- Ca-Ir-Zn-Ga compound CaIrZnGa (C2/m, #12), 193Ir Mössbauer parameters: DFT (r2SCAN) quadrupole splitting (Ir) -2.22 mm/s, field gradient Vzz (Ir) -13.9 ×10²¹ V/m², field gradient's asymmetry (Ir) 0.43
- Sc2MgIr4In (P4/mmm), 193Ir Mössbauer spectrum: DFT (r2SCAN) quadrupole splitting (Ir) 0.28 mm/s, field gradient Vzz (Ir) 1.77 ×10²¹ V/m², field gradient's asymmetry (Ir) 0.35
- La-Au-Zn compound La3Au2Zn3 (Cmcm, #63), 197Au Mössbauer parameters: DFT (r2SCAN) quadrupole splitting (Au) 3.64 mm/s, field gradient Vzz (Au) 33.1 ×10²¹ V/m², field gradient's asymmetry (Au) 0.48
- Ca-Ir-Zn compound Ca2Ir2Zn3 (C2/m, #12), 193Ir Mössbauer parameters: DFT (r2SCAN) quadrupole splitting (Ir) 3.75 mm/s, field gradient Vzz (Ir) 23.3 ×10²¹ V/m², field gradient's asymmetry (Ir) 0.51
- SrIrPdGe2 (I-4m2), 193Ir Mössbauer spectrum: DFT (r2SCAN) quadrupole splitting (Ir) -1.63 mm/s, field gradient Vzz (Ir) -10.5 ×10²¹ V/m², field gradient's asymmetry (Ir) 0.00
- Cu-Au-Zn compound Cu4AuZn (P21/m, #11), 197Au Mössbauer parameters: DFT (r2SCAN) quadrupole splitting (Au) -0.58 mm/s, field gradient Vzz (Au) -5.29 ×10²¹ V/m², field gradient's asymmetry (Au) 0.43
- Cr-Rh-Ir compound Cr2Rh6Ir (C2/m, #12), 193Ir Mössbauer parameters: DFT (r2SCAN) quadrupole splitting (Ir) -1.11 mm/s, field gradient Vzz (Ir) -7.20 ×10²¹ V/m², field gradient's asymmetry (Ir) 0.16
- SrAu2In5 (Immm), 197Au Mössbauer spectrum: DFT (r2SCAN) quadrupole splitting (Au) -0.89 mm/s, field gradient Vzz (Au) -7.78 ×10²¹ V/m², field gradient's asymmetry (Au) 0.73